At the r²SCAN level, Nb2Cu2Be15 in R-3m, rhombohedral shows a magnetic moment per atom of 0.0 Bohr magnetons per atom.